Simulation summary

SnTiSiGeO7 (P1) | r2SCAN | E_form: -2.4 eV atom⁻¹